{"compound": "MgTeO4", "space_group": "I-4", "method": "MACE-MPA-0+D3(BJ) (machine-learned potential)", "Hill-averaged shear modulus G_H [GPa]": 5.92, "aggregate Young's modulus Y (VRH) [GPa]": 15.61, "c11 [GPa]": 30.08, "c12 [GPa]": 5.28, "c13 [GPa]": 11.66, "c33 [GPa]": 15.10}
{"compound": "WNbCSn", "space_group": "P-3m1, trigonal", "method": "PET-MAD-S 1.6 (machine-learned potential)", "Hill-averaged shear modulus G_H [GPa]": 78.28, "aggregate Young's modulus Y (VRH) [GPa]": 202.2, "c11 [GPa]": 244.1, "c12 [GPa]": 98.24, "c13 [GPa]": 123.2, "c33 [GPa]": 288.8}
{"compound": "Sc2In2GaN5", "space_group": "C2/m, monoclinic", "method": "DFT-PBEsol", "Hill-averaged shear modulus G_H [GPa]": 117.2, "aggregate Young's modulus Y (VRH) [GPa]": 293.3, "Voigt-Reuss-Hill Poisson ratio ν_VRH": 0.252, "longitudinal acoustic velocity (polycrystalline average) [km/s]": 7.266, "transverse elastic wave velocity in the polycrystal [km/s]": 4.186}
{"compound": "half-Heusler HfIrAs", "method": "DFT-PBEsol", "Hill-averaged shear modulus G_H [GPa]": 63.54, "aggregate Young's modulus Y (VRH) [GPa]": 170.3, "c11 [GPa]": 246.1, "c12 [GPa]": 143.9, "c44 [GPa]": 73.50, "Voigt-Reuss-Hill Poisson ratio ν_VRH": 0.340}
{"compound": "Cs2PbCl4Br2", "space_group": "I4/mmm, tetragonal", "method": "DFT-PBEsol", "Hill-averaged shear modulus G_H [GPa]": 5.86, "aggregate Young's modulus Y (VRH) [GPa]": 14.92, "c11 [GPa]": 19.29, "c12 [GPa]": 5.43, "c13 [GPa]": 8.46}
{"compound": "TiNb5", "space_group": "C2/m, monoclinic", "method": "PET-OMat-S (machine-learned potential)", "Hill-averaged shear modulus G_H [GPa]": 19.54, "aggregate Young's modulus Y (VRH) [GPa]": 56.26, "Voigt-Reuss-Hill Poisson ratio ν_VRH": 0.440, "longitudinal acoustic velocity (polycrystalline average) [km/s]": 4.810, "transverse elastic wave velocity in the polycrystal [km/s]": 1.580, "θ_D^el [K]": 203.8}
{"compound": "CaZn2In", "space_group": "Fm-3m, cubic", "method": "PET-OMAD-S (machine-learned potential)", "Hill-averaged shear modulus G_H [GPa]": 23.44, "aggregate Young's modulus Y (VRH) [GPa]": 60.98, "c11 [GPa]": 70.84, "c12 [GPa]": 41.16, "c44 [GPa]": 31.84, "Voigt-Reuss-Hill Poisson ratio ν_VRH": 0.301}
{"compound": "RbCuSe", "space_group": "P-6m2", "method": "vdW-DF", "Hill-averaged shear modulus G_H [GPa]": 21.56, "aggregate Young's modulus Y (VRH) [GPa]": 53.41, "c11 [GPa]": 72.74, "c12 [GPa]": 24.40, "c13 [GPa]": 15.59}
{"compound": "ZnInGa3", "space_group": "Cm, monoclinic", "method": "PET-OMAD-S (machine-learned potential)", "Hill-averaged shear modulus G_H [GPa]": 14.86, "aggregate Young's modulus Y (VRH) [GPa]": 40.90, "Voigt-Reuss-Hill Poisson ratio ν_VRH": 0.377, "longitudinal acoustic velocity (polycrystalline average) [km/s]": 3.337, "transverse elastic wave velocity in the polycrystal [km/s]": 1.485, "θ_D^el [K]": 186.3}
{"compound": "GaNbO4", "space_group": "I-4", "method": "DFT-PBEsol", "Hill-averaged shear modulus G_H [GPa]": 16.72, "aggregate Young's modulus Y (VRH) [GPa]": 45.72, "c44 [GPa]": 22.25, "transverse elastic wave velocity in the polycrystal [km/s]": 2.579, "θ_D^el [K]": 296.1}
{"compound": "BaHfSe3", "space_group": "P-1, triclinic", "method": "PET-MAD-S 1.6 (machine-learned potential)", "Hill-averaged shear modulus G_H [GPa]": 10.04, "aggregate Young's modulus Y (VRH) [GPa]": 27.14, "Voigt-Reuss-Hill Poisson ratio ν_VRH": 0.352, "longitudinal acoustic velocity (polycrystalline average) [km/s]": 2.638, "transverse elastic wave velocity in the polycrystal [km/s]": 1.261, "θ_D^el [K]": 137.3}
{"compound": "LaHfNi", "space_group": "P4/nmm, tetragonal", "method": "PET-OMat-S (machine-learned potential)", "Hill-averaged shear modulus G_H [GPa]": 30.25, "aggregate Young's modulus Y (VRH) [GPa]": 80.28, "c11 [GPa]": 123.4, "c12 [GPa]": 56.18, "c13 [GPa]": 52.33, "c33 [GPa]": 126.6}
{"compound": "Hf2Ru3Sn", "space_group": "P-3m1, trigonal", "method": "PET-OMat-S (machine-learned potential)", "Hill-averaged shear modulus G_H [GPa]": 101.8, "aggregate Young's modulus Y (VRH) [GPa]": 259.5, "c11 [GPa]": 325.2, "c12 [GPa]": 122.2, "c13 [GPa]": 128.5, "c33 [GPa]": 317.5}
{"compound": "ScRhTe", "space_group": "F-43m", "method": "PET-OMAD-S (machine-learned potential)", "Hill-averaged shear modulus G_H [GPa]": 39.37, "aggregate Young's modulus Y (VRH) [GPa]": 105.0, "c11 [GPa]": 151.2, "c12 [GPa]": 81.58, "c44 [GPa]": 42.74, "Voigt-Reuss-Hill Poisson ratio ν_VRH": 0.333}
{"compound": "Cd2BrCl5", "space_group": "C2, monoclinic", "method": "DFT-PBEsol", "Hill-averaged shear modulus G_H [GPa]": 1.35, "aggregate Young's modulus Y (VRH) [GPa]": 3.33, "highest Gamma-point phonon wavenumber of the calculated cell [cm^-1]": 276.8, "energy of mixing ΔE_mix (reference states: CdBr3 and CdCl3, both in space group C2) [meV atom⁻¹]": -41.92, "Voigt-Reuss-Hill Poisson ratio ν_VRH": 0.238, "longitudinal acoustic velocity (polycrystalline average) [km/s]": 1.143}
{"compound": "La4Y4Bi3Sb", "space_group": "I4mm, tetragonal", "method": "PET-MAD-S 1.6 (machine-learned potential)", "Hill-averaged shear modulus G_H [GPa]": 27.52, "aggregate Young's modulus Y (VRH) [GPa]": 70.87, "highest Gamma-point phonon wavenumber of the calculated cell [cm^-1]": 172.7, "energy of mixing ΔE_mix (reference states: LaYBi and LaYSb, both in space group P4/nmm) [meV atom⁻¹]": 1.369, "Voigt-Reuss-Hill Poisson ratio ν_VRH": 0.288, "longitudinal acoustic velocity (polycrystalline average) [km/s]": 3.584}
{"compound": "NaRhSSe", "space_group": "R3m", "method": "PET-MAD-S 1.6 (machine-learned potential)", "Hill-averaged shear modulus G_H [GPa]": 24.83, "aggregate Young's modulus Y (VRH) [GPa]": 66.05, "c11 [GPa]": 132.0, "c12 [GPa]": 51.65, "c13 [GPa]": 35.73, "c33 [GPa]": 88.80}
{"compound": "In5AlNP5", "space_group": "Cm, monoclinic", "method": "PET-MAD-S 1.6 (machine-learned potential)", "Hill-averaged shear modulus G_H [GPa]": 34.77, "aggregate Young's modulus Y (VRH) [GPa]": 90.20, "Voigt-Reuss-Hill Poisson ratio ν_VRH": 0.297, "Vickers hardness (empirical model) [GPa]": 5.250, "longitudinal acoustic velocity (polycrystalline average) [km/s]": 5.087, "transverse elastic wave velocity in the polycrystal [km/s]": 2.733}
{"compound": "Pb5SSe3Te", "space_group": "R3m, rhombohedral", "method": "DFT-PBEsol", "Hill-averaged shear modulus G_H [GPa]": 29.81, "aggregate Young's modulus Y (VRH) [GPa]": 75.27, "c11 [GPa]": 91.04, "c12 [GPa]": 26.91, "c13 [GPa]": 41.18}
{"compound": "K2Ag2SeTe", "space_group": "P-6m2, hexagonal", "method": "MACE-MPA-0 (machine-learned potential)", "Hill-averaged shear modulus G_H [GPa]": 12.51, "aggregate Young's modulus Y (VRH) [GPa]": 31.51, "c11 [GPa]": 63.99, "c12 [GPa]": 31.92, "c13 [GPa]": 6.34, "c33 [GPa]": 21.16}
{"compound": "Ti3Ge5As", "space_group": "C2, monoclinic", "method": "PET-MAD-S 1.6 (machine-learned potential)", "Hill-averaged shear modulus G_H [GPa]": 73.51, "aggregate Young's modulus Y (VRH) [GPa]": 177.2, "Voigt-Reuss-Hill Poisson ratio ν_VRH": 0.206, "longitudinal acoustic velocity (polycrystalline average) [km/s]": 5.413, "transverse elastic wave velocity in the polycrystal [km/s]": 3.295, "θ_D^el [K]": 431.4}
{"compound": "CaAuHg3", "space_group": "I4mm", "method": "PET-OMat-S (machine-learned potential)", "Hill-averaged shear modulus G_H [GPa]": 6.45, "aggregate Young's modulus Y (VRH) [GPa]": 18.27, "c11 [GPa]": 37.86, "c12 [GPa]": 36.74, "c13 [GPa]": 30.29, "c33 [GPa]": 62.16}
{"compound": "GaAl3P3Sb", "space_group": "Cm, monoclinic", "method": "DFT-PBEsol", "Hill-averaged shear modulus G_H [GPa]": 39.47, "aggregate Young's modulus Y (VRH) [GPa]": 100.5, "Voigt-Reuss-Hill Poisson ratio ν_VRH": 0.272, "Vickers hardness (empirical model) [GPa]": 5.960, "longitudinal acoustic velocity (polycrystalline average) [km/s]": 6.096}
{"compound": "Cs2LaBiS4", "space_group": "P2/m", "method": "PET-OMat-S (machine-learned potential)", "Hill-averaged shear modulus G_H [GPa]": 20.57, "aggregate Young's modulus Y (VRH) [GPa]": 51.84, "Voigt-Reuss-Hill Poisson ratio ν_VRH": 0.260, "longitudinal acoustic velocity (polycrystalline average) [km/s]": 3.638, "transverse elastic wave velocity in the polycrystal [km/s]": 2.072, "θ_D^el [K]": 215.7}
{"compound": "Ca2CdSe2F2", "space_group": "P-4m2, tetragonal", "method": "DFT (LDA)", "Hill-averaged shear modulus G_H [GPa]": 32.04, "aggregate Young's modulus Y (VRH) [GPa]": 83.36, "c11 [GPa]": 132.0, "c12 [GPa]": 30.18, "c13 [GPa]": 49.44}
{"compound": "MgAs2P2", "space_group": "P21/c, monoclinic", "method": "BEEF-vdW", "Hill-averaged shear modulus G_H [GPa]": 30.97, "aggregate Young's modulus Y (VRH) [GPa]": 76.75, "highest Gamma-point phonon wavenumber of the calculated cell [cm^-1]": 408.4, "energy of mixing ΔE_mix (reference states: MgP4 and MgAs4, both in space group P21/c) [meV atom⁻¹]": 46.02, "Voigt-Reuss-Hill Poisson ratio ν_VRH": 0.239, "longitudinal acoustic velocity (polycrystalline average) [km/s]": 5.066}
{"compound": "Cu2HgSiSe4", "space_group": "I-42m, tetragonal", "method": "PET-OMAD-S (machine-learned potential)", "Hill-averaged shear modulus G_H [GPa]": 22.93, "aggregate Young's modulus Y (VRH) [GPa]": 61.74, "c11 [GPa]": 87.83, "c12 [GPa]": 59.80, "c13 [GPa]": 57.77, "c33 [GPa]": 77.60}
{"compound": "In2Al2P3Bi", "space_group": "Amm2, orthorhombic", "method": "DFT-PBEsol", "Hill-averaged shear modulus G_H [GPa]": 29.51, "aggregate Young's modulus Y (VRH) [GPa]": 76.43, "Voigt-Reuss-Hill Poisson ratio ν_VRH": 0.295, "longitudinal acoustic velocity (polycrystalline average) [km/s]": 4.605, "transverse elastic wave velocity in the polycrystal [km/s]": 2.482, "θ_D^el [K]": 280.7}
{"compound": "In2PbI5Cl", "space_group": "P1", "method": "DFT-r2SCAN", "Hill-averaged shear modulus G_H [GPa]": 3.79, "aggregate Young's modulus Y (VRH) [GPa]": 10.12, "highest Gamma-point phonon wavenumber of the calculated cell [cm^-1]": 207.8, "energy of mixing ΔE_mix (reference states: In2PbI6 and In2PbCl6, both in space group R3) [meV atom⁻¹]": 13.81, "Voigt-Reuss-Hill Poisson ratio ν_VRH": 0.337, "longitudinal acoustic velocity (polycrystalline average) [km/s]": 1.760}
{"compound": "Ti6NbMoC4", "space_group": "R3m, rhombohedral", "method": "SevenNet-l3i5 (machine-learned potential)", "Hill-averaged shear modulus G_H [GPa]": 68.93, "aggregate Young's modulus Y (VRH) [GPa]": 180.8, "c11 [GPa]": 254.8, "c12 [GPa]": 122.4, "c13 [GPa]": 103.4, "c33 [GPa]": 268.7}
{"compound": "BaEu3Zn2", "space_group": "P4mm, tetragonal", "method": "PET-OMat-S (machine-learned potential)", "Hill-averaged shear modulus G_H [GPa]": 14.73, "aggregate Young's modulus Y (VRH) [GPa]": 35.11, "c11 [GPa]": 40.25, "c12 [GPa]": 10.21, "c13 [GPa]": 9.99, "c33 [GPa]": 31.18}
{"compound": "Rb2AuI", "space_group": "R3m", "method": "DFT-PBEsol", "Hill-averaged shear modulus G_H [GPa]": 4.80, "aggregate Young's modulus Y (VRH) [GPa]": 12.57, "c11 [GPa]": 14.90, "c12 [GPa]": 8.42, "c13 [GPa]": 8.46}